Simulation summary

- LaY2ScS4 (space group P2/m): DFT-r2SCAN mean Bader basin volume (La) 21.2 Å³, mean Bader basin volume (Y) 15.4 Å³, mean Bader basin volume (Sc) 12.1 Å³, mean Bader basin volume (S) 26.9 Å³
- triclinic C14H20O4 (space group P-1, no. 2): r2SCAN+rVV10 mean Bader charge (C) 0.24 e, mean Bader charge (H) 0.07 e, mean Bader charge (O) -1.18 e
- AgNi2GaF8 (space group Cmmm): r2SCAN+U volume 12.2 Å³/atom
- triclinic C8H8N2S (space group P-1, no. 2): r2SCAN+rVV10 field gradient Vzz (S) 14.0 ×10²¹ V/m², field gradient's asymmetry (S) 0.03, quadrupole coupling size (S) 23.5 MHz, highest NQR line (S) 11.8 MHz
- orthorhombic FrLuMnSe3 (space group Cmcm, no. 63): r2SCAN+rVV10 energy above hull 0.0 meV/atom, density 6.38 g/cm³, formation energy with spin-orbit coupling -1.630 eV/atom
- monoclinic Cl8InPuTl2 (space group P2/m, no. 10): r2SCAN+rVV10 energy above hull 91 meV/atom, cohesive energy 3.46 eV/atom, density 4.72 g/cm³, formation energy with spin-orbit coupling -1.625 eV/atom
- KCrF4 (space group Cmcm): r2SCAN+U quadrupole coupling size (Cr) 22.7 MHz, highest NQR line (Cr) 11.3 MHz
- tetragonal Ag2La2O2STe (space group P4mm, no. 99): DFT-r2SCAN elastic constant (C11) 144 GPa, elastic constant (C12) 49.1 GPa, elastic constant (C13) 50.6 GPa, elastic constant (C33) 88.5 GPa, elastic constant (C44) 30.9 GPa, elastic constant (C66) 43.7 GPa